{"compound": "rhombohedral Zn5S2Se2Te", "space_group": "R3m", "system": "under biaxial strain of +3% in the (10-10) plane, other dimensions fixed", "method": "r²SCAN", "mean nearest-neighbor separation [Å]": 2.443, "minimum first-shell coordination distance d_min of Zn [Å]": 2.370, "longest Zn–neighbour distance in the first coordination sphere [Å]": 2.709}